DFT results

r²SCAN run on F on O's site in amorphous InGaZnO4 (cooled at 3 K/ps), charge +1, as a fluoride ion, with F bonded to In at 2.10 Å, In at 2.17 Å (remark: a learned potential made the glass) finished: highest harmonic wavenumber of the defect's atoms, with the host held = 426 cm-1, Bader charge of that F = -0.78 e
r2SCAN ΔSCF on r2SCAN+rVV10 geometries run on clean Mo(110), C atom (in C10H14CuO4; bonded to O and 2 C, and to Mo of the surface; one of 2 alike) of the adsorbed product of the step Cu(acac)2 → Cu(acac)* + acac*, at a coverage of 0.89/nm² (remark: not checked against measurements; the product may have lower forms) finished: core-level C 1s binding-energy shift (relative to C bonded to 4 H in gaseous CH4, after adding the adsorbate-free surface's work function) = -0.25 eV, initial-state part of the C 1s shift (relative to C bonded to 4 H in gaseous CH4, after adding the adsorbate-free surface's work function) = 4.15 eV, final-state (screening) part of the C 1s shift (relative to C bonded to 4 H in gaseous CH4, after adding the adsorbate-free surface's work function) = -4.40 eV
r2SCAN+rVV10 run on unsupported 8-cation-layer (110) slab cleaved from ferroelectric o-Hf0.5Zr0.5O2 (Pca21), 3 HF adsorbed for every 37 Å² of each face, alternately stacked Hf and Zr planes, polar direction parallel to c (remark: not checked against measurements) finished: mean bond length of F bound to 1 cation (at the surface) = 1.97 Å, mean Bader charge of F bound to 1 cation (at the surface) = -0.73 e, mean bond length of F bound to 2 cations (at the surface) = 2.17 Å, mean Bader charge of F bound to 2 cations (at the surface) = -0.78 e, mean bond length of O bound to 3 cations (at the surface) = 2.09 Å, mean Bader charge of O bound to 3 cations (at the surface) = -1.31 e
HSE06-D3(BJ)//r2SCAN+rVV10 run on hydroxylated monoclinic ZrO2(-111), with 4.5 bridging OH per nm², reaction [C4H9S]* + Hf(NMe2)4 → NMe2* + [C4H9S]Hf(NMe2)3 (Hf(NMe2)4 = tetrakis(dimethylamido)hafnium) at a full inhibitor layer of butanethiol (bound by BuSH + OH* → C4H9S* + H2O; 3.0 per nm²), less one molecule per cell,, 1.33 nm² cell (remark: not checked against measurements) finished: reaction energy (from the separated reactants to the separated products) = 0.84 eV
r2SCAN+rVV10 run on antipolar orthorhombic (Pbca) HfO2 with Si on 6.25% of the cation sites, clamped to the polar phase's (111) plane at +3% biaxial strain, in its own lowest orientation, one quasi-random Hf30Si2O64 cell finished: effective coordination number of Si = 4.3, mean bond length of Si = 1.727 Å, effective coordination number of Hf = 6.6, mean bond length of Hf = 2.148 Å, effective coordination number of O = 3.1, mean bond length of O = 2.096 Å
r²SCAN run on nickel monosilicide in Pnma, #62, MnP-type phase, lattice parameters b < a < c, shear deformation in the (001)[010] system with relaxation of the other stresses finished: shear modulus (at small strain) = 121 GPa
B2GP-PLYP-D3(BJ)//ωB97X-D3(BJ) run on gas-phase DI channel e⁻ + SiF(NH2)2 → 2e⁻ + Si(NH2)2⁺ + F (remark: not checked against measurements) finished: thermochemical threshold energy at 0 K = 12.69 eV
HSE06 ΔSCF on r2SCAN+rVV10 geometries run on amorphous HfO2 with 6.7 OH per nm², C atom (bonded to H, O and C) of intact adsorbed benzaldehyde, coverage 0.84 per nm² (remark: its lab check passed, but had no case like this; one small patch, and a learned potential made the glass; less sure, as electrons probably drifted into a level that the hole pulls down) finished: core-level C 1s binding energy (from the vacuum level of the adsorbate-free surface, calibrated to one measured line) = 292.34 eV
HSE06 ΔSCF on r2SCAN geometries run on zinc-blende SiGe, P(Si)-F(i), an ordered alloy, charge 0, atom: P with 4 Ge at 2.37 to 2.45 Å and 1 F at 2.57 Å, part of the defect (remark: such values missed their lab check, which had only other elements; one k-point can split like atoms by about 0.3 eV) finished: core-level P 2p binding-energy shift (relative to P on Ge's site at charge +1) = -0.67 eV
PBEsol + non-self-consistent spin-orbit coupling on rescaled r2SCAN geometries run on tantalum mononitride in P-6m2, #187, free-standing [0001] nanowire (d = 1.07 nm), modeled as a periodic Ta12N12 cell of 24 atoms (remark: functionals differ widely on its moments) finished: density of states at the Fermi level = 0.635 states/(eV atom)
CCSD(T)//ωB97X-D3(BJ) run on CF3⁺ + SiH + 2e⁻ fragmentation channel of gas-phase SiH(CF3) under electron impact (remark: not checked against measurements) finished: thermochemical threshold energy at 0 K = 12.08 eV
r2SCAN+rVV10 run on Na/1H-WS2 free-standing monolayer with two adjacent top-face S monovacancies (one Na atom) (remark: this method missed its lab check) finished: binding energy (at its deepest site, against the free atom, positive if bound) = 2.25 eV, energy relative to the free atom (at the transition state for passing through) = 5.31 eV, energy relative to bulk Na (at its deepest site) = -1.12 eV, energy relative to bulk Na (at the transition state for passing through) = 6.44 eV, energy relative to an adatom on the pristine sheet (at its deepest site) = -1.21 eV, energy relative to an adatom on the pristine sheet (at the transition state for passing through) = 6.35 eV